DFT results

## regular Si-Si bond with added 2 H near the interface of SiO₂ on Si₀.₇₅Ge₀.₂₅(001) strained to Si, z = 1.5 Å into Si₀.₇₅Ge₀.₂₅, with z = 0 at interface 1
HISS results
remark: one site in one model; includes a wider rearrangement of the stack; its depth differs with its charge; not checked against measurements
E_pass (vs. H₂ molecules, EF at Si₀.₇₅Ge₀.₂₅ midgap, exothermic if negative): 0.56 eV

## Si on Ga's site with added H near the interface of Al2O3 on cation-terminated In0.5Ga0.5As(001), 3.7 Å into the In0.5Ga0.5As from interface 1, the upper cation-terminated (001) face of In0.5Ga0.5As against Al2O3
r²SCAN results
remark: one site in one model; the passivant doesn't stay bonded at the defect; includes a wider rearrangement of the stack; not checked against measurements
E_pass (vs. H₂ molecules, EF at In₀.₅Ga₀.₅As midgap, exothermic if negative): 0.70 eV

## H-decorated V_O near the interface of SiO₂ on relaxed (unstrained) Si₀.₅Ge₀.₅(001), 0.0 Å deep in a-SiO₂, measured from interface 1
r²SCAN results
remark: one site in one model; not checked against measurements
E_pass (vs. H₂ molecules, EF at Si₀.₅Ge₀.₅ midgap, exothermic if negative): 0.81 eV

## missing In atom with H added, near the boundary of amorphous HfO₂ on amorphous In₂O₃, 0.8 Å deep in a-In₂O₃, measured from interface 1
HISS results
remark: one site in one model; includes a wider rearrangement of the stack; not checked against measurements
passivation energy with respect to molecular H₂ for EF at midgap of amorphous In₂O₃ (exothermic < 0): -2.50 eV

## Si vacancy with added H near the interface of HfO2/SiO2 on Si(001), in the silicon, 3.0 Å away from interface 1 with SiO₂, top (001) face
HISS results
remark: one site in one model; a nearby site is lower; a lower state of another sort isn't counted; not checked against measurements
passivation energy E_pass vs. molecular H₂ (EF = Ev + Eg/2 of Si, exothermic if negative): -1.31 eV

## substitutional Mg on an Ga site with added H near the amorphous SiO₂/amorphous InGaZnO₄ interface, 2.7 Å deep in a-InGaZnO₄, measured from interface 1
r²SCAN results
remark: one site in one model; not checked against measurements
passivation energy with respect to molecular H₂ for EF at midgap of amorphous InGaZnO₄ (exothermic < 0): -2.04 eV